Compound; Space group; System; Method; Remark; γ_surf [J/m²]
Na3In2Hf4N8F; R-3m; (0001) surface; r2SCAN meta-GGA; may be polar; 1.87